DFT results

When AgGeF3 in C2/m is calculated with r2SCAN, the magnetic moment is 0.00 μB per atom.